{"formula": "AgMnTe4Tl2", "sg": "I-42m, #121", "xc": "HSE", "ΔE_f [eV atom⁻¹]": -0.29}
{"formula": "LaCu2BiO2Se2", "sg": "Cmm2", "xc": "PBEsol+D3(BJ)", "remark": "doubtful: it includes the strain energy of another functional's geometry", "ΔE_f [eV atom⁻¹]": -1.39}
{"formula": "Se3Ta4TeTi4", "sg": "I4mm, #107", "xc": "r2SCAN+D3(BJ)", "ΔE_f [eV atom⁻¹]": -0.77}
{"formula": "AlGaSe2", "sg": "Cm", "xc": "rVV10", "ΔE_f [eV atom⁻¹]": -0.66}
{"formula": "SrMg2Au2In2", "sg": "R-3m", "xc": "rSCAN", "remark": "doubtful: it includes the strain energy of another functional's geometry", "ΔE_f [eV atom⁻¹]": -0.49}
{"formula": "CoFe5Rh2", "sg": "P4/mmm, #123", "xc": "vdW-DF2", "remark": "doubtful: it includes the strain energy of another functional's geometry", "ΔE_f [eV atom⁻¹]": 0.06}
{"formula": "GaIrRhZn", "sg": "F-43m, #216", "xc": "HSE", "ΔE_f [eV atom⁻¹]": -0.68}
{"formula": "Ba8InN4", "sg": "R-3m, #166", "xc": "GGA-PBEsol", "ΔE_f [eV atom⁻¹]": -0.48}
{"formula": "MgPb3Se4", "sg": "P-43m, #215", "xc": "r²SCAN", "ΔE_f [eV atom⁻¹]": -0.65}
{"formula": "Ni2TaW3", "sg": "Cmmm, #65", "xc": "MACE-MPA-0 (machine-learned potential)", "ΔE_f [eV atom⁻¹]": 0.02}
{"formula": "C10H10Cl4N2Zn", "sg": "P21/c, #14", "xc": "rVV10", "ΔE_f [eV atom⁻¹]": -0.36}
{"formula": "Zr3CuP", "sg": "Cmcm", "xc": "GGA-PBEsol", "ΔE_f [eV atom⁻¹]": -0.64}